r²SCAN+U predicts that Ba$_{15}$CaCu$_8$O$_{24}$ (space group #5) has a density ρ of 6.17 g/cm3 and a decomposition energy (negative if stable) of 14 meV per atom.

r²SCAN+rVV10 predicts that a HfNbN$_2$(001) slab (space group #123) has an E$_{surf}$ of 1.82 J/m^2.

r²SCAN+rVV10 gives Y2GeAs (space group Cmcm) a density ρ of 5.70 g/cm3, a decomposition energy (negative if stable) of 20 meV per atom, an E$_{coh}$ per atom of 5.36 eV atom⁻¹ and a DOS(E$_F$) of 0.31 per eV per atom.

r²SCAN gives a Ta$_{11}$VN$_{12}$(11-20) slab (space group #155) an E$_{surf}$ of 3.00 J/m^2.

r²SCAN predicts that Sc$_2$SiSe (space group #141) has a bulk elastic modulus of 82 GPa.

r²SCAN predicts that Sr$_4$ZrRu$_3$O$_{12}$ (space group #12) has a cell volume per atom of 13.2 Å³ per atom.

r²SCAN predicts that Y$_2$OsC$_2$ (space group #62) has a net magnetization of 0.00 μB/atom.

r²SCAN gives Mg$_6$Cu$_2$In (space group #71) a bulk elastic modulus of 51 GPa.

r²SCAN predicts that a neutral O-site vacancy (VO) in Ba$_3$Ge$_2$B$_6$O$_{16}$ (space group #2) (O-rich growth conditions) has a formation energy E$_f$ of 3.94 eV.

r²SCAN gives a B1 zirconium carbide(100) slab (remark: on (100), O next to Zr, H to C and Zr) a r2SCAN H$_2$O* dissociation barrier of 0.28 eV and a DFT-r2SCAN transition-state energy for bond cleavage in H$_2$O of -0.381 eV.

r²SCAN predicts that Ti$_3$Pt$_7$ (space group #12) has a bulk elastic modulus of 245 GPa.

r²SCAN gives GdCu2O4 (space group C2/c) a bulk elastic modulus of 171 GPa.

HSE gives ScAlCO (space group #166) a net magnetization of 0.00 μB/atom.

r²SCAN+rVV10 gives CdZnSn$_2$Sb$_4$ (space group #82) a ΔH$_f$ of -0.06 eV atom⁻¹.

r²SCAN predicts that an YMoN$_2$(101) slab (space group #12) has an E$_{surf}$ of 1.06 J/m^2.

r²SCAN+rVV10 predicts that Ba$_3$HfTa$_4$O$_{15}$ (space group #127) has a G-modulus of 103 GPa and an elastic modulus of 260 GPa.